| crystal | symmetry | theory | atomic volume [A^3/atom] |
|---|---|---|---|
| ZrNi2P2 | #139 | PBEsol | 12.7 |
| scheelite-type NaTcO4 | - | rev-vdW-DF2 | 13.9 |
| TlCa2SbSe4 | #65 | rev-vdW-DF2 | 27.2 |
| Y2TlC | #194 | r²SCAN+rVV10 | 22.7 |
| Cs2LiGaAs2 | #25 | r2SCAN | 31.8 |
| Ti4Pd3Si4 | #6 | r2SCAN | 15.5 |
| KZrS2 | P63/mmc | r2SCAN | 22.5 |
| L21 Ru2MnSi | - | r2SCAN | 12.7 |